Calculated properties

- La2CoGa8 in P4/mmm, +1% uniaxial strain along [100]: optB88-vdW electronic DOS in a window of about ±0.4 eV centered on the Fermi energy 0.431 states/eV per atom
- tetragonal NpCu₄Al₈ in I4/mmm: DFT-PBEsol (remark: doubtful) electronic DOS in a window of about ±0.4 eV centered on the Fermi energy 0.663 states/eV per atom, spin polarization near the Fermi level 58.42 %
- hexagonal TiCr₂TaC₂ in P6₃/mmc: optB88-vdW electronic DOS in a window of about ±0.4 eV centered on the Fermi energy 0.825 states/eV per atom
- monoclinic Ti₂Pt₂Se₅Te₃ in Pm: r²SCAN+rVV10 electronic DOS in a window of about ±0.4 eV centered on the Fermi energy 0.256 states/eV per atom
- orthorhombic Cu₂ZnGaTe₄ in Fmm2: r²SCAN+SOC electronic DOS in a window of about ±0.4 eV centered on the Fermi energy 0.412 states/eV per atom
- trigonal TiSn₂NbSe₈ in P3m1, (0001) biaxial strain, ε_∥ = -3%, ε_⊥ = 0: vdW-DF-cx electronic DOS in a window of about ±0.4 eV centered on the Fermi energy 0.322 states/eV per atom
- trigonal La₆Co₂Pd in P-31c: AM05 electronic DOS in a window of about ±0.4 eV centered on the Fermi energy 1.078 states/eV per atom
- tetragonal LaFe₄Al₈ in I4/mmm, -2.25% (001) biaxial strain: PBEsol+SOC electronic DOS in a window of about ±0.4 eV centered on the Fermi energy 0.634 states/eV per atom, highest spin magnetic moment among all atomic sites 1.379 μB, largest orbital moment magnitude on any atom 0.047 μB
- tetragonal MgRh₄Al₃ in P4/mmm: DFT-PBEsol electronic DOS in a window of about ±0.4 eV centered on the Fermi energy 0.192 states/eV per atom
- orthorhombic LaPdZn in Pnma, +2% [001] uniaxial strain: optB88-vdW electronic DOS in a window of about ±0.4 eV centered on the Fermi energy 0.660 states/eV per atom
- monoclinic WHf₃S₄Se₄ in Cm, Cm-ordered, unlike-pair fraction 50%: EV93 (remark: doubtful: a label or description may not fit the structure that was computed) electronic DOS in a window of about ±0.4 eV centered on the Fermi energy 0.386 states/eV per atom
- rhombohedral UCo₃ in R-3m, +4.5% (0001) biaxial strain: DFT-PBEsol electronic DOS in a window of about ±0.4 eV centered on the Fermi energy 1.855 states/eV per atom, energy difference ΔE with respect to the unstrained lattice 62.36 meV/atom, mean biaxial stress (tension positive) 15.92 GPa
- Y5Ge3 in P63/mcm, at 1.5 GPa: rSCAN electronic DOS in a window of about ±0.4 eV centered on the Fermi energy 0.531 states/eV per atom
- VSn2PtS8 in P2/m: r²SCAN+SOC electronic DOS in a window of about ±0.4 eV centered on the Fermi energy 0.276 states/eV per atom, highest spin magnetic moment among all atomic sites 1.321 μB, largest orbital moment magnitude on any atom 0.033 μB
- Ga5AlN3As3 in P3m1: PBEsol+D3 electronic DOS in a window of about ±0.4 eV centered on the Fermi energy 0.114 states/eV per atom
- LaIrSi in P213: DFT-HSE06 electronic DOS in a window of about ±0.4 eV centered on the Fermi energy 0.265 states/eV per atom
- monoclinic TaCoSe₂ in P2₁/c, under an applied pressure of 6 GPa: vdW-DF3-opt2 electronic DOS in a window of about ±0.4 eV centered on the Fermi energy 0.678 states/eV per atom
- SrIr2In9 in P6/mmm, +2.4% biaxial strain in the (11-20) plane: DFT-r2SCAN electronic DOS in a window of about ±0.4 eV centered on the Fermi energy 0.264 states/eV per atom, energy difference ΔE with respect to the unstrained lattice 8.484 meV/atom, mean biaxial stress (tension positive) 2.197 GPa
- trigonal Ca₃Au₂Zn₂Sb₄ in P-3m1, -2.4% (0001) biaxial strain: optB88-vdW electronic DOS in a window of about ±0.4 eV centered on the Fermi energy 0.151 states/eV per atom
- orthorhombic LiCa₅Ag₅Sn in Imm2: HISS electronic DOS in a window of about ±0.4 eV centered on the Fermi energy 0.421 states/eV per atom
- TaCoSi in P-42m: DFT-r2SCAN electronic DOS in a window of about ±0.4 eV centered on the Fermi energy 0.339 states/eV per atom, ΔE relative to the F-43m configuration 365.7 meV/atom
- tetragonal Ca₂Cu₆P₅ in I4/mmm, -2.4% (001) biaxial strain: optB88-vdW electronic DOS in a window of about ±0.4 eV centered on the Fermi energy 0.213 states/eV per atom
- hexagonal La₅Bi₃ in P6₃/mcm: DFT (LDA) electronic DOS in a window of about ±0.4 eV centered on the Fermi energy 0.984 states/eV per atom
- trigonal HfTi₃MoTe₁₀ in P3m1: DFT (LDA) electronic DOS in a window of about ±0.4 eV centered on the Fermi energy 0.570 states/eV per atom